DFT results

With hybrid DFT (HSE06), we obtain for Cu in an interstitial position (Cu$_{i}$) in trigonal LiNbO$_3$ (atoms exchanged with reservoirs of the pure elements) (remark: a lower state may be missing; an unsure finite-size correction; not checked against measurements) a ΔE$_f$(q = +5) with the Fermi energy at the VBM of -6.90 eV.

Calculations on a substitutional P impurity at the O site (P$_{O}$) in t-ZrO$_2$ (at the chemical-potential limit giving the lowest formation energy, Δμ(P) = -0.14 eV, Δμ(O) = -4.09 eV (elemental references)) with r2SCAN with HSE06 band edges (remark: not checked against measurements) yield a ΔE$_f$(q = +4) with the Fermi energy at the VBM of -9.18 eV, a ΔE$_f$(q = +3) with the Fermi energy at the VBM of -5.73 eV, a ΔE$_f$(q = +2) with the Fermi energy at the VBM of -2.04 eV, a ΔE$_f$(q = +1) with the Fermi energy at the VBM of 0.72 eV, a ΔE$_f$(q = 0) with the Fermi energy at the VBM of 5.03 eV and a ΔE$_f$(q = -1) with the Fermi energy at the VBM of 8.02 eV.

With r2SCAN with HSE06 band edges, we obtain for a substitutional K impurity at the C site (K$_{C}$) in 4H-SiC (at the 2b Wyckoff position, CN = 4 (Si), d$_{avg}$ = 1.88 Å, growth conditions most favourable for incorporation, Δμ(K) = -0.28 eV, Δμ(C) = -0.59 eV, zero = pure element) (remark: a lower state may be missing; not converged with the cell's size; an unsure finite-size correction; not checked against measurements) a ΔE$_f$(q = +4) with the Fermi energy at the VBM of 6.11 eV and a ΔE$_f$(q = +3) with the Fermi energy at the VBM of 7.14 eV.

With r2SCAN+rVV10 with HSE06 band edges, we obtain for Sb on S's site in wurtzite CdS [P63mc] (in the growth that favours it most, with chemical potentials relative to the elements of -0.16 eV for Sb and -1.57 eV for S) (remark: an unsure finite-size correction; not checked against measurements) a ΔE$_f$(q = +3) with the Fermi energy at the VBM of 0.07 eV.

With r2SCAN with HSE06 band edges, we obtain for Pt in an interstitial position (Pt$_{i}$) in α-Si$_3$N$_4$ (dopant-favourable growth limit, μ_Pt − μ_Pt(elemental) = -0.36 eV) (remark: a lower state may be missing; not checked against measurements) a ΔE$_f$(q = +1) with the Fermi energy at the VBM of 2.48 eV, a ΔE$_f$(q = 0) with the Fermi energy at the VBM of 4.72 eV, a ΔE$_f$(q = -1) with the Fermi energy at the VBM of 9.11 eV, a ΔE$_f$(q = -2) with the Fermi energy at the VBM of 13.65 eV, a ΔE$_f$(q = -3) with the Fermi energy at the VBM of 19.95 eV and a midgap formation energy of 4.72 eV.

With r2SCAN with HSE06 band edges, we obtain for Pd on a lattice site (Pd$_{Ge}$) in diamond-cubic Ge (at the chemical-potential limit giving the lowest formation energy, Δμ(Pd) = -0.84 eV, Δμ(Ge) = 0 eV (elemental references)) (remark: an unsure finite-size correction; the defect may not keep this charge in a larger cell; not checked against measurements) a ΔE$_f$(q = -3) with the Fermi energy at the VBM of 4.24 eV.

Calculations on Ta in an interstitial position (Ta$_{i}$) in beta-Ga$_2$O$_3$ (dopant-favourable growth limit, μ_Ta − μ_Ta(elemental) = -2.49 eV) with r2SCAN with HSE06 band edges (remark: a lower state may be missing; an unsure finite-size correction; not checked against measurements) yield a ΔE$_f$(q = +5) with the Fermi energy at the VBM of -9.61 eV, a ΔE$_f$(q = +4) with the Fermi energy at the VBM of -6.38 eV, a ΔE$_f$(q = +3) with the Fermi energy at the VBM of -4.05 eV and a midgap formation energy of 0.88 eV.

Calculations on interstitial W in HfZrO4 [P-1] (an ordered alloy, with the pure elements as reservoirs) with hybrid DFT (HSE06) (remark: a lower state may be missing; a hybrid suits this metal reservoir poorly; not checked against measurements) yield a ΔE$_f$(q = +1) with the Fermi energy at the VBM of 2.86 eV and a ΔE$_f$(q = 0) with the Fermi energy at the VBM of 7.16 eV.

With r2SCAN with HSE06 band edges, we obtain for W in an interstitial position (W$_{i}$) in rhombohedral AlF$_3$ (dopant-favourable growth limit, μ_W − μ_W(elemental) = 0 eV) (remark: a lower state may be missing; an unsure finite-size correction; not checked against measurements) a ΔE$_f$(q = +4) with the Fermi energy at the VBM of -8.87 eV, a ΔE$_f$(q = +3) with the Fermi energy at the VBM of -7.05 eV, a ΔE$_f$(q = +2) with the Fermi energy at the VBM of -3.08 eV, a ΔE$_f$(q = -3) with the Fermi energy at the VBM of 40.28 eV and a midgap formation energy of 7.44 eV.